Computed values

- gas-phase protonolysis TS for HfF<sub>4</sub> + PH<sub>3</sub> → Hf(PH<sub>2</sub>)F<sub>3</sub> + HF, on the singlet surface: ωB97X-D3(BJ) breaking Hf–F bond length 2.21 Å, MBO(Hf–F) for the breaking bond 0.40, breaking H–P bond length 1.82 Å, MBO(H–P) for the breaking bond 0.35, interatomic distance R(Hf-P) of the incipient bond 2.74 Å, Mayer bond index for the forming Hf-P bond 0.69
- gas-phase formation of Hf(SiCl<sub>3</sub>)F<sub>3</sub> and HF from HfF<sub>4</sub> and SiHCl<sub>3</sub> by silylation: ωB97X-D3(BJ) length of the reacting Hf–F bond in the first reactant 1.90 Å, Mayer bond order in reactant 1 of the Hf–F bond involved in the reaction 0.98, Hirshfeld stockholder charge of the first reactant's hafnium atom 1.07 e, bond distance d(H–Si) (reactant 2, reacting bond) 1.47 Å, Mayer bond order (MBO) of the reactive H–Si bond in the second reactant 0.94
- the product complex of the gas-phase ligand exchange HfF4 + SiCl(CH3)3 → HfClF3 + SiF(CH3)3, singlet: ωB97X-D3(BJ) interatomic distance R(Hf-F) for the bond cleaved during the reaction 2.29 Å, Mayer bond order of the Hf–F bond broken in the reaction 0.24, interatomic distance R(Si-Cl) for the bond cleaved during the reaction 3.79 Å, Mayer bond order of the Si–Cl bond broken in the reaction 0.00, Hf-Cl bond distance (bond that forms during the reaction) 2.38 Å, bond order (Mayer) of the Hf–Cl bond formed on going from reactants to products 0.98